Formula	Symmetry	Case	Functional	Remark	Result	experiment
ScGa3O6	Pna21	-	DFT (r2SCAN)	-	net magnetic moment μ 0.00 μB per atom	-
Sr15Ti16SnO48	Fmm2	no spin	hybrid DFT (HSE06)	-	V/N 11.9 A^3/atom	-
NiAlO2	C2/m	-	DFT (r2SCAN)	-	E_f -2.24 eV/atom	-
Mn6GeSi	P4/mmm	-	DFT (r2SCAN)	-	bulk modulus K 139 GPa	-
orthorhombic chromium molybdate	Pbcn	-	DFT (r2SCAN)	-	shear modulus 35 GPa; elastic modulus 83 GPa	-
Cs3Li2Te2	I4/mmm	-	r2SCAN+rVV10	-	E_f -1.05 eV/atom	-
Na7Mg8CdOF23	Pm	-	r2SCAN+rVV10	-	V/N 11.0 A^3/atom	-
CsAlTe2	C2/c	-	r2SCAN+rVV10	-	net magnetic moment μ 0.00 μB per atom	-
AgFeSe2	Pna2_1	-	hybrid DFT (HSE06)	-	calculated electronic band gap 1.56 eV	AgFeSe2 (chalcopyrite, I-42d): band gap = 0.23 eV
Cs2RbYH5F	I4mm	-	DFT (r2SCAN)	-	calculated electronic band gap 3.11 eV	-
ZnAl2SiN4	Pmc2_1	-	DFT (r2SCAN)	-	bulk modulus K 213 GPa	-
Y3Pt4Al7	C2/m	-	DFT (r2SCAN)	-	density ρ 8.06 g/cm³; decomposition energy ΔE_d (compound minus competing phases) 23 meV per atom; atomization energy per atom 5.39 eV/atom; total density of states (TDOS) at E_F 0.44 per eV per atom	-
tetragonal SFMO	I4/m	V(O)[0], O-rich	DFT (r2SCAN)	-	defect formation enthalpy ΔH_f 4.77 eV	-
V2W	P-3m1	-	DFT (r2SCAN)	the magnetic order is undecided	net magnetic moment μ 0.13 μB per atom	-
ScTaN	P4/nmm	-	DFT (r2SCAN)	-	shear modulus 107 GPa; elastic modulus 273 GPa	-
RbNaTaNCl4	Ama2	-	r2SCAN+rVV10	-	V/N 24.5 A^3/atom	-
Lu4TaC4	C2/m	(100) surface	DFT (r2SCAN)	-	γ_surf 1.20 J/m²	-
Cu4S3(10-11)	P6_3/m	-	DFT (PBEsol)	-	vacuum work function 5.49 eV	-
Sc3SbTe	Pnma	-	DFT (PBEsol)	-	V/N 23.3 A^3/atom	-
Mo16Ru19Ir18Zn27	Amm2	-	DFT (r2SCAN)	-	density ρ 12.79 g/cm³; decomposition energy ΔE_d (compound minus competing phases) 44 meV per atom; atomization energy per atom 4.92 eV/atom; total density of states (TDOS) at E_F 0.47 per eV per atom	-
LiLuY2Al2Hf2O12	I-42d	-	HSEsol	-	calculated min. direct gap 6.49 eV; density ρ 6.88 g/cm³; decomposition energy ΔE_d (compound minus competing phases) 40 meV per atom	-
Ba5LaAu2Sc3O10	Cmcm	-	DFT (r2SCAN)	-	V/N 19.2 A^3/atom	-
Fe2NiSi3	Cmmm	-	DFT (r2SCAN)	-	bulk modulus K 224 GPa	-
GdGe39SbTe8Se31	P1	-	DFT (r2SCAN)	-	shear modulus 12 GPa; elastic modulus 28 GPa	-
ScHfCuAl3	P-3m1	-	DFT (r2SCAN)	-	spin polarization of the current (negative for minority spin) 0.00 %; smallest principal plasma frequency 2.19 eV; maximum plasma frequency over all directions 2.73 eV; resistivity scaling figure of merit ρ_0 × λ 24.9 10⁻¹⁶ Ω m²; resistivity times electron mean free path along the axis where the product is smallest 21.6 10⁻¹⁶ Ω m²; (ρλ)_max (worst axis) 35.8 10⁻¹⁶ Ω m²	-
Pt4AlGe3	Pm	-	DFT (r2SCAN)	-	V/N 16.1 A^3/atom	-
LaCu6Ti8O24	Pmmm	-	DFT (r2SCAN)	the magnetic order is undecided	net magnetic moment μ 0.03 μB per atom	-
Mg3Ti2H	Cmcm	-	DFT (r2SCAN)	-	max. atomic moment 0.55 Bohr magnetons; saturation magnetic polarisation J_s 0.00 T; absolute spin polarisation at the Fermi level 0.00 %; FM stabilisation energy against the most favourable competing order -41 meV per magnetic atom	-
Li3Ga3N4	R3m	-	the study of doping limits (r2SCAN, against HSE06's band edges)	-	p-type dopability limit above the valence band edge 0.86 eV; E_CBM − E_pin for n-type doping 0.58 eV; minimum of the electron and hole doping limits 0.58 eV	-
Mg6Ir2O9	P-31m	-	DFT (r2SCAN)	-	shear modulus 102 GPa; elastic modulus 256 GPa	-
TiSb2O6(OH)2	C2/m	-	hybrid DFT (HSE06)	-	calculated min. direct gap 2.42 eV	-
SrBi4ZnO12	P2_1/m	-	hybrid DFT (HSE06)	-	calculated electronic band gap 2.27 eV	-